r²SCAN+rVV10 gives an otherwise bare NiSi(010) slab (Pnma, with b the smallest lattice parameter) carrying 7.1 O adatoms per nm² (1.13 nm² cell) (remark: a rebuilt layer, which a real surface needn't reach; from a provisional projection; the starting surface has a lower form) an average ICOHP per intact Si–Ni backbond prior to modification, for raised surface Si coordinated to 3 added O of -2.27 eV and a post-modification average ICOHP of the intact back-bonds to Ni from a raised surface Si coordinated to 3 added O of -2.47 eV.